Computed values

| Crystal | Space group | Method | Average volume per atom [Å^3/atom] |
|---|---|---|---|
| Sc3Ir2Cu | P4/mmm | PBEsol | 16 |
| monoclinic Mo2SeTe3 | P2/m | rVV10 | 25 |